Simulation summary

According to PBEsol, N diffusion along the Σ13 (31-40)[0001] symmetric tilt grain boundary in hcp Ru (remark: the same calculation in r2SCAN missed its lab check) has a relative energy of substitutional N, referenced to the most stable N state there of 1.00 eV and a relative energy of interstitial N, referenced to the most stable N state there of 0.00 eV.